| formula | space group | functional | net magnetization [μB/atom] |
|---|---|---|---|
| Fr$_{2}$BiH | I4mm, no. 107 | r²SCAN+rVV10 | 0.0 |
| InGa$_{2}$Ge$_{3}$ | Amm2, no. 38 | r2SCAN meta-GGA | 0.0 |
| HfMnZn$_{2}$ | P3m1, no. 156 | r2SCAN meta-GGA | 0.7 |
| Mg$_{3}$TaO$_{5}$ | P3, no. 143 | r2SCAN meta-GGA | 0.0 |